When the initial uptake of trichloro(cyclopentadienyl)hafnium with no inhibitor on pristine Cu(111) compared to a-Ta2O5 with a surface OH density of 4.7 per nm² (precursor pressure of 10 Pa) is calculated with transition-state theory on optB88-vdW//r2SCAN+rVV10 (no better than guessing on published processes) (remark: r2SCAN+rVV10 missed its lab check on sticking probabilities; first steps on ideal surfaces, not a film's selectivity; one patch of a glass that a learned potential made; the limits are for a further step that takes 1 s or no time; the slab has a lower form; this approach missed its lab check on selectivity), the lower limit of log10 of the uptake rate on Cu(111) over that on Ta2O5 (150 °C) is -8.9, the lower limit of log10 of the uptake rate on Cu(111) over that on Ta2O5 (250 °C) is -10.6, the lower limit of log10 of the uptake rate on Cu(111) over that on Ta2O5 (350 °C) is -11.7, the upper limit of log10 of the uptake rate on Cu(111) over that on Ta2O5 (150 °C) is 0.0, the upper limit of log10 of the uptake rate on Cu(111) over that on Ta2O5 (250 °C) is -0.3 and the upper limit of log10 of the uptake rate on Cu(111) over that on Ta2O5 (350 °C) is -0.8.